Simulation summary

Crystal  Space group  Functional  Result
Sn₂InAg  P4/mmm  DFT (LDA)  lowest optical phonon at the zone centre (negative if imaginary) 34.27 cm⁻¹
Al₃InAsSb₃  R3m  PBEsol+D3(BJ)  calculated band gap 0.00 eV